LDA run on TiMo3S7Se in Pm, neutral S vacancy (site 4 of 7), 24-atom cell finished: density of states within about 0.4 eV of the Fermi level = 0.198 states/eV per atom
PBEsol run on CaAu2Ge2 in I4/mmm, No. 139 finished: density of states within about 0.4 eV of the Fermi level = 0.315 states/eV per atom